First-principles data

Crystal & Case & Theory & Remark & Result \\
\hline
non-crystalline Ga-Zn oxide of metal composition Ga:Zn = 1:1 & O atom (bonded to 2 Ga and 1 Zn; 3.27 Å from the defect) at an O vacancy (charge 0; the missing O was bonded to 2 Ga and 2 Zn; nearest metals Zn at 1.7 Å, Ga at 1.8 Å, Ga at 1.8 Å, Zn at 2.6 Å and Zn at 3.1 Å) & LAK on r²SCAN geometries & such values missed their lab check; a learned potential made the glass; the sign means little, as η is near 1 & ¹⁷O quadrupole coupling C_Q (eQV_zz/h) -4.41 MHz \\
a-InGaZnO (In:Ga:Zn = 1:1:2) & O atom (bonded to 1 In, 1 Ga and 1 Zn; 2.81 Å from the defect) at interstitial H (charge +1; as a hydroxyl; nearest metals Zn at 2.5 Å, Zn at 2.6 Å, In at 2.8 Å, Zn at 2.8 Å and Zn at 2.9 Å) & LAK on r²SCAN geometries & such values missed their lab check; a learned potential made the glass & ¹⁷O quadrupole coupling C_Q (eQV_zz/h) 5.72 MHz \\
a-InGaZnO (In:Ga:Zn = 2:1:2) & O atom (bonded to 1 In and 3 Zn; 3.20 Å from the defect) at interstitial H (charge +1; as a hydroxyl; nearest metals Ga at 2.4 Å, In at 2.4 Å, In at 2.7 Å, Zn at 2.8 Å and Zn at 3.0 Å) & HSE06 on r²SCAN geometries & such values missed their lab check; a learned potential made the glass & ¹⁷O quadrupole coupling C_Q (eQV_zz/h) -2.41 MHz \\
a-InGaZnO (In:Ga:Zn = 10:1:1) & O atom (of a hydroxyl; neighbours Zn at 1.97 Å (which has 4 O), In at 2.28 Å (6 O), In at 2.45 Å (6 O); H at 0.992 Å; 0.99 Å from the defect) at interstitial H (charge -1; as a hydroxyl; nearest metals In at 2.6 Å, Zn at 2.6 Å, In at 2.7 Å, In at 2.8 Å and Zn at 2.9 Å) & HSE06 on r²SCAN geometries & such values missed their lab check; a learned potential made the glass; it may ionize in a larger cell; metals trap two of the electrons, and in HSE06 such forms are almost never as stable as charge +1 & ¹⁷O quadrupole coupling C_Q (eQV_zz/h) -4.71 MHz; EFG tensor asymmetry 0.43 \\
non-crystalline In-Ga oxide of metal composition In:Ga = 3:1 & O atom (bonded to 2 In and 1 Ga at 1.83 to 2.15 Å), defect-free, quenched sample 3 & r²SCAN with semicore states & such values missed their lab check; a learned potential made the glass & ¹⁷O quadrupole coupling C_Q (eQV_zz/h) 4.51 MHz \\
non-crystalline In-Zn oxide of metal composition In:Zn = 2:1 & O atom (bonded to 4 In; 2.99 Å from the defect) at an O vacancy holding two H (charge 0; as two H on metals; the missing O was bonded to 2 In and 2 Zn; nearest metals In at 2.1 Å, Zn at 2.2 Å, Zn at 2.3 Å, In at 2.3 Å and Zn at 3.3 Å) & HSE06 on r²SCAN geometries & such values missed their lab check; a learned potential made the glass & ¹⁷O quadrupole coupling C_Q (eQV_zz/h) 2.51 MHz \\
low-density a-InGaZnO4 model with ρ = 5.53 g·cm⁻³ & O atom (bonded to 1 Ga and 2 Zn; 3.55 Å from the defect) at interstitial H (charge -1; as a hydroxyl; nearest metals Zn at 2.4 Å, In at 2.5 Å, In at 2.5 Å, In at 2.6 Å and Ga at 2.9 Å) & r2SCAN & such values missed their lab check; a learned potential made the glass; it may ionize in a larger cell; metals trap two of the electrons, and in HSE06 such forms are almost never as stable as charge +1 & ¹⁷O quadrupole coupling C_Q (eQV_zz/h) 5.46 MHz; EFG tensor asymmetry 0.17 \\
Ga2O3 in the amorphous state & O atom (bonded to 3 Ga at 1.85 to 2.00 Å) (the higher in coupling of 2 such), defect-free, quenched sample 3 & r2SCAN & such values missed their lab check; a learned potential made the glass & ¹⁷O quadrupole coupling C_Q (eQV_zz/h) 5.95 MHz; EFG tensor asymmetry 0.46 \\
a-InGaZnO (In:Ga:Zn = 5:1:6) & O atom (bonded to 1 In and 3 Zn; 3.26 Å from the defect) at an O vacancy holding one H (charge -1; as H on metal; the missing O was bonded to 1 In, 1 Ga and 1 Zn; nearest metals In at 1.7 Å, In at 2.0 Å, In at 2.3 Å, Zn at 2.3 Å and Zn at 3.7 Å) & LAK on r²SCAN geometries & such values missed their lab check; a learned potential made the glass; the structure isn't a minimum in HSE06; metals trap two of the electrons, and in HSE06 such forms are almost never as stable as charge +1 & ¹⁷O quadrupole coupling C_Q (eQV_zz/h) 2.15 MHz \\
amorphous In-Ga-Zn oxide (In:Ga:Zn = 4:1:1) & O atom (bonded to 2 In and 1 Ga; 2.81 Å from the defect) at an O vacancy (charge 0; the missing O was bonded to 2 In and 2 Ga; nearest metals Ga at 1.5 Å, Ga at 1.7 Å, In at 2.3 Å, In at 2.4 Å and Ga at 3.4 Å) & HSE06 on r²SCAN geometries & such values missed their lab check; a learned potential made the glass; the structure isn't a minimum in HSE06 & ¹⁷O quadrupole coupling C_Q (eQV_zz/h) 4.42 MHz \\
amorphous In2O3 & O atom (bonded to 4 In at 2.17 to 2.22 Å), defect-free, quenched sample 4 & r2SCAN & such values missed their lab check; a learned potential made the glass & ¹⁷O quadrupole coupling C_Q (eQV_zz/h) -2.08 MHz; EFG tensor asymmetry 0.65 \\
a-InGaZnO (In:Ga:Zn = 1:3:6) & O atom (bonded to 1 Ga and 3 Zn; 2.74 Å from the defect) at an O vacancy holding one H (charge -1; as H on metal; the missing O was bonded to 1 Ga and 2 Zn; nearest metals Ga at 1.5 Å, Zn at 1.7 Å, Zn at 1.8 Å, Zn at 2.7 Å and Ga at 3.3 Å) & LAK on r²SCAN geometries & such values missed their lab check; a learned potential made the glass; metals trap two of the electrons, and in HSE06 such forms are almost never as stable as charge +1 & ¹⁷O quadrupole coupling C_Q (eQV_zz/h) 2.13 MHz \\
a-InGaZnO (In:Ga:Zn = 3:1:1) & O atom (bonded to 4 In; 3.12 Å from the defect) at an O vacancy holding two H (charge 0; as two H on metals; the missing O was bonded to 3 In; nearest metals In at 2.0 Å, In at 2.2 Å, In at 2.5 Å, Zn at 2.6 Å and In at 3.6 Å) & HSE06 on r²SCAN geometries & such values missed their lab check; a learned potential made the glass & ¹⁷O quadrupole coupling C_Q (eQV_zz/h) 4.08 MHz \\
a-InGaZnO (In:Ga:Zn = 3:1:2) & O atom (bonded to 2 In and 2 Zn at 1.91 to 2.29 Å), defect-free, quenched sample 4 & r²SCAN with semicore states & such values missed their lab check; a learned potential made the glass; the sign means little, as η is near 1 & ¹⁷O quadrupole coupling C_Q (eQV_zz/h) 1.82 MHz \\
amorphous In-Zn oxide (In:Zn = 1:2) & O atom (bonded to 1 In and 3 Zn; 3.77 Å from the defect) at an O vacancy (charge 0; the missing O was bonded to 1 In and 3 Zn; nearest metals In at 1.9 Å, Zn at 2.0 Å, Zn at 2.5 Å, Zn at 2.6 Å and Zn at 3.3 Å) & LAK on r²SCAN geometries & such values missed their lab check; a learned potential made the glass; the structure isn't a minimum in HSE06; includes a lasting rearrangement of the glass & ¹⁷O quadrupole coupling C_Q (eQV_zz/h) 2.19 MHz \\
amorphous In-Ga-Zn oxide (In:Ga:Zn = 2:1:1) & O atom (bonded to 3 In at 2.02 to 2.16 Å), defect-free, quenched sample 4 & HSE06 on r²SCAN geometries & such values missed their lab check; a learned potential made the glass & ¹⁷O quadrupole coupling C_Q (eQV_zz/h) 4.85 MHz \\
non-crystalline In-Zn oxide of metal composition In:Zn = 5:1 & O atom (bonded to 2 In and 1 Zn at 1.91 to 2.10 Å), defect-free, quenched sample 1 & LAK on r²SCAN geometries & such values missed their lab check; a learned potential made the glass & ¹⁷O quadrupole coupling C_Q (eQV_zz/h) 3.52 MHz \\
a-InGaZnO (In:Ga:Zn = 2:2:1) & O atom (bonded to 5 In at 2.18 to 2.44 Å), defect-free, quenched sample 2 & r²SCAN with semicore states & such values missed their lab check; a learned potential made the glass & ¹⁷O quadrupole coupling C_Q (eQV_zz/h) 2.25 MHz \\
a-InGaZnO (In:Ga:Zn = 4:2:3) & O atom (bonded to 3 In; 2.13 Å from the defect) at interstitial H (charge -1; as a hydroxyl; nearest metals In at 2.6 Å, In at 2.7 Å, In at 3.0 Å, Zn at 3.0 Å and In at 3.2 Å) & HSE06 on r²SCAN geometries & such values missed their lab check; a learned potential made the glass; metals trap two of the electrons, and in HSE06 such forms are almost never as stable as charge +1 & ¹⁷O quadrupole coupling C_Q (eQV_zz/h) 4.52 MHz \\
non-crystalline In-Ga oxide of metal composition In:Ga = 1:5 & O atom (bonded to 3 Ga; 2.58 Å from the defect) at an O vacancy holding one H (charge -1; as H on metal; the missing O was bonded to 3 Ga; nearest metals Ga at 1.8 Å, Ga at 1.9 Å, Ga at 2.2 Å, Ga at 3.3 Å and Ga at 3.9 Å) & LAK on r²SCAN geometries & such values missed their lab check; a learned potential made the glass; metals trap two of the electrons, and in HSE06 such forms are almost never as stable as charge +1 & ¹⁷O quadrupole coupling C_Q (eQV_zz/h) 5.87 MHz \\